Task: estimate the r²SCAN result for Sc2ZnO4 (space group #160).
Answer: calculated Eg 3.2 eV

Q: What does optB86b-vdW give for Tl3BO3 (space group P63/m)?
A: The density is 7.97 g/cm^3 and the energy relative to the most stable decomposition products is -34 meV/atom.

Q: What does r²SCAN give for monoclinic NaSbS2 (space group #15)?
A: The electron effective mass is 0.42 m0.

Q: What does r2SCAN+rVV10 give for HfLiS2 (space group #164)?
A: The spectral width of the transparent region above the lowest plasmon frequency is 0.64 eV, the photon-energy span of the hyperbolic band is 1.25 eV, the chroma in the L*a*b* color space is 35, the L* value is 43, the a* is 30 and the b* value is -19.

Q: What does HSE06 give for bismoclite (BiOCl) (space group P4/nmm)?
A: The ΔHf is -1.2 eV/atom.
As measured, it has a formation enthalpy of -366.9 kJ/mol, or -1.268 eV/atom (298.15 K).

Q: What does anisotropic Eliashberg theory in PBEsol give for SnP3 (space group #166)?
A: The critical temperature within the anisotropic Migdal–Eliashberg formalism is 0.6 K.

Task: estimate the r2SCAN+rVV10 result for Na3SeF (space group #221).
Answer: ΔHf -1.9 eV/atom

Q: What does r²SCAN give for CuBr (space group #225)?
A: The ΔHf is -0.2 eV/atom.
As measured, CuBr (sphalerite, F-43m) has a formation enthalpy of -104.6 kJ/mol, or -0.5421 eV/atom.

Task: estimate the r²SCAN result for Al3BeMg3Si2 (space group #189).
Answer: ρ(300 K) for 8 nm × 8 nm wire from r2SCAN 42.0 μΩ cm

Q: What does r2SCAN+rVV10 give for ZnNaRbTe2 (space group #66) (remark: without LO-TO splitting)?
A: The top zone-centre optical mode is 223 cm^-1.

Task: estimate the anisotropic Eliashberg theory in r2SCAN result for RhMgSb (space group #216).
Answer: r2SCAN superconducting critical temperature from the anisotropic Eliashberg equations 1.0 K

Q: What does r2SCAN+U give for Li2ThCl6 (space group P-31m)?
A: The calculated direct band gap is 4.97 eV.